First-principles data

We ran r2SCAN+rVV10 on a free-standing (-111) film of 5 cation layers cut from monoclinic (P21/c) ZrO2 (with 3 HCl taken up on each face per 44 Å² cell) (remark: not checked against measurements) and found that its average bond length d$_{avg}$ of surface O coordinated to 4 metal atoms is 2.21 Å, its average Bader charge of surface O_4c is -1.35 e, its mean metal–ligand bond length of surface OH species attached to 3 metal centres is 2.25 Å, its average Bader charge on surface OH groups coordinated to 3 metal atoms is -0.71 e, its ⟨d$_{M}$–H$_{2}$O⟩ for 1-coordinate surface H$_{2}$O is 2.19 Å and its mean net Bader charge of H$_{2}$O attached to 1 cation at the surface is -0.01 e.
When a free-standing (111) film of 5 cation layers cut from polar orthorhombic (Pca21) HfO2 (polar axis c, with 1 HCl taken up on each face per 45 Å² cell) is calculated with r2SCAN+rVV10 (remark: not checked against measurements), the avg. O bond length (O CN = 4, negative polar face) is 2.18 Å, the average net Bader charge of O with 4 cation neighbors at the P− surface is -1.32 e, the mean length of the bonds from OH to its 2 coordinating metal ions at the negative polar termination is 2.14 Å and the mean Bader charge of μ_2-OH on the face at the negative end of the polarization is -0.68 e.
We ran r2SCAN+rVV10 on a free-standing (111) film of 5 cation layers cut from monoclinic (P21/c) Hf0.5Zr0.5O2 (Hf and Zr in alternate planes, with 4 HF taken up on each face per 49 Å² cell) (remark: not checked against measurements; sensitive to the arrangement of H) and found that its avg. O bond length (O CN = 4, lower-E$_{vac}$ side) is 2.19 Å, its average Bader charge Q$_{B}$ of oxygen with 4 neighbouring cations at the face where the vacuum level is lower is -1.35 e, its mean bond distance of OH bridging 2 cations on the side with the lower vacuum level is 2.13 Å, its mean net charge per OH from Bader analysis (bound to 2 cations, lower-vacuum-level face) is -0.64 e, its mean bond distance of OH bridging 3 cations on the side with the lower vacuum level is 2.25 Å and its mean net charge per OH from Bader analysis (bound to 3 cations, lower-vacuum-level face) is -0.68 e.